DFT results

## Ge1 Hf2 O8 Ti1 (P2), ε_[001] = -0.75%, uniaxial
PET-MAD-S 1.6 (machine-learned potential) results
strain-induced change in total energy: 0.203 meV per atom
σ (uniaxial, tension positive): -0.705 GPa

## As1 Ga1 In2 Sb2 (P3m1)
DFT-PBEsol results
bulk modulus B0: 49 GPa